Compound & Symmetry & Method & Result \\
\hline
GaCr$_5$Se$_8$ & C2/m & r²SCAN & net magnetization 0.58 T \\
CsHIF & Cm & r2SCAN+rVV10 & energy above the hull (EAH) 5 meV per atom; crystal binding energy relative to isolated atoms 3.10 eV/atom; ρ 3.87 g/cm3; energy of formation including the spin-orbit interaction -1.728 eV/atom \\
Rh$_3$Ga$_2$Al & P4/mmm & r²SCAN & B$_0$ 214 GPa \\
NaAgZn$_2$F$_6$ & C2/c & r²SCAN & average volume per atom 13.2 Å^3/atom \\